Computed values

r2SCAN gives Au3Al in Immm a shortest Au–Al distance of 2.63 Å.
r2SCAN predicts that SrPdP2O7 in Imma has an E_form of -2.36 eV atom⁻¹.
r2SCAN predicts that Mg4VN4 in P-1 has a mean Bader charge on magnesium atoms of 1.67 e, a mean Bader charge on vanadium atoms of 1.84 e and a mean Bader charge on nitrogen atoms of -2.13 e.
r2SCAN+rVV10 gives Am2OCl8 in Immm a B0 of 14 GPa.
r2SCAN predicts that Ca2Pd6As2P3 in I4/mmm has a ρλ along the worst axis of 20.9 ×10⁻¹⁶ Ω m².
r2SCAN+rVV10 gives KLiSrI4 in P21/m an E_above_hull of 31 meV per atom, a crystal binding energy relative to isolated atoms of 3.16 eV atom⁻¹, a density of 3.95 g/cm^3 and a formation energy per atom including spin-orbit coupling of -1.668 eV atom⁻¹.
r2SCAN predicts that Ca4PuH10 in R-3m has an imaginary part of the interband dielectric function at 3 eV of 0.82 and an imaginary part of the interband dielectric function at 5 eV of 4.7.
r2SCAN+rVV10 gives the 121Sb Mössbauer spectrum of SrSbS2F in P-1 a mean isomer shift δ with respect to InSb of -4.03 mm/s.
r2SCAN+rVV10 gives C12H14BiBr5N2 in P21 a shortest H–C distance of 1.08 Å, a shortest N–C distance of 1.34 Å, a shortest C–C bond length of 1.37 Å, a shortest H–Br distance of 2.62 Å and a shortest Bi–Br distance of 2.83 Å.
r2SCAN predicts that Nb3GeC2 in P63/mmc has an imaginary part of the interband dielectric function at 3 eV of 11 and an imaginary part of the interband dielectric function at 5 eV of 11.
r2SCAN+U+rVV10 gives Cs2RbTiCl6 in C2/m a mean Bader charge on cesium atoms of 0.89 e, a mean Bader charge on rubidium atoms of 0.85 e, a mean Bader charge on titanium atoms of 1.94 e and a mean Bader charge on chlorine atoms of -0.76 e.
HSE06 predicts that CsRbTiTe3 in C2/m has a calculated energy band gap of 1.44 eV.